- zinc-blende aluminum phosphide in #216, Si_i: DD-RSH-CAM (remark: a lower state may be missing; a charge may not be stable; this method missed its lab check on levels) emission width at 300 K (hole capture at charge +1) 0.46 eV
- amorphous MoO3, OH coverage 4.1 nm⁻² (native MoOx model), reaction SiMe2(NMe2)2 → SiMe2(NMe2)* + NMe2* (SiMe2(NMe2)2 = bis(dimethylamino)dimethylsilane), cell footprint 1.46 nm², gas pressure set to 10 Pa: transition-state theory on r²SCAN+rVV10 (remark: this method missed its lab check on sticking probabilities; a structure isn't fully relaxed; an electron probably moves on adsorption; one patch of a glass that a learned potential made; the adsorbed molecule is an ion; with estimated vibrations) log10 of the prefactor of the reaction from the adsorbed state in s⁻¹ (250 °C) 12.1, log10 of the rate constant of the reaction from the adsorbed state in s⁻¹ (250 °C) 1.3
- bare Mo(110), N atom (bonded to 2 C and Ti) of intact adsorbed Ti(NMe2)4, coverage 0.89 per nm²: r²SCAN+rVV10 shortest bond length N-C 1.44 Å, longest bond length N-C 1.45 Å, bond length N-Ti 1.96 Å, height above the adsorbate-free surface's top heavy atom 4.6 Å
- β-silicon nitride, N_Si, charge 0, C1 symmetry, local vibrational mode: the 2nd highest of 3 found about its light atoms, in a phonon gap: r2SCAN meta-GGA (remark: further local modes may be missing) share of the mode's kinetic energy (on an N 1.46 Å from the defect's N, the higher in share of 2 such) 0.40, share of the mode's kinetic energy (on the defect's N) 0.15, share of the mode's kinetic energy (on an N 1.46 Å from the defect's N, the lower in share of 2 such) 0.05, share of the mode's kinetic energy (on a nearby Si) 0.04, share of the mode's kinetic energy (on a nearby N) 0.04, share of the mode's kinetic energy (on an N 1.44 Å from the defect's N) 0.04
- MoS2/Al2Se3 heterobilayer with polar α-In2Se3-type Al2Se3, 2×2/√3×√3 interface, twist θ = 30°, polar sheet strained to commensurability, its P toward MoS2, contact on its CN = 4 side: rev-vdW-DF2 (remark: not checked against measurements) interlayer binding energy 16.48 meV/Å², interlayer spacing between the facing atomic planes 3.400 Å, electrostatic potential step (vacuum above minus below) 1.657 V
- ZnInGaO4 in R3m, Ca on In's site, ordered model, charge -1, no free-carrier scattering, 1e20 defects/cm³, averaged over directions: r²SCAN + T-matrix and Boltzmann transport (remark: this method missed its lab check on dopants that give free carriers; the defect's scattering is probably a little low; the real, disordered material conducts heat much less well; probably a little high, from the phonon mesh) reduction of the lattice thermal conductivity at 300 K 7.2 %, added thermal resistivity at 300 K 3.1 m K/kW
- titanium nitride (TiN) in #225, substrate-free layer, 2.99 nm thick, parallel to the (110) plane, number of atomic layers: 20, T: 300 K, transport axis: [001]: RPBE on rescaled r²SCAN geometries (remark: not checked against measurements) ballistic conductance per width (Fermi level shifted by -0.2 eV) 35.2 G₀/nm, ballistic conductance per width (Fermi level shifted by -0.1 eV) 37.5 G₀/nm, ballistic conductance per width (Fermi level shifted by +0.1 eV) 40.1 G₀/nm, ballistic conductance per width (Fermi level shifted by +0.2 eV) 41.2 G₀/nm
- gaseous SbBr, name: antimony monobromide: ωB97M-V//ωB97X-D3(BJ) Sb 5p share of the orbital emptied by vertical ionization 85 %, Br 4p share of the orbital emptied by vertical ionization 14 %, root-mean-square radius of the orbital emptied by vertical ionization 1.8 Å
- gas-phase reaction BiH3 → BiH + H2: CCSD(T)//PBE0-D3(BJ) (remark: not checked against measurements; spin-orbit coupling is treated only roughly) reaction enthalpy at 298 K 14.2 kJ/mol
- SiF2 adsorbed on fluorinated monoclinic HfO2(-111), with 18.3 F per nm², coverage 0.76 per nm², intact: ωB97M-V//r²SCAN+rVV10 (remark: not checked against measurements; the surface is metastable, as it has a lower form; a bond of the surface opens) adsorption energy (negative if bound) -0.96 eV
- gas-phase dissociative ionization e⁻ + MoO2Cl2(NMe3) → MoOCl2(NMe3) + O⁺ + 2 e⁻: ωB97M-V//ωB97X-D3(BJ) (remark: not checked against measurements; a ground state's spin is unsure) thermochemical threshold energy at 0 K 19.03 eV
- CF3COOH on clean RuO2(110), 0.85 intact molecules per nm²: vdW-DF2 (remark: the same calculation in r2SCAN+rVV10 missed its lab check; at best metastable, as a reacted form is lower in r2SCAN+rVV10) adsorption energy (negative if bound) -1.07 eV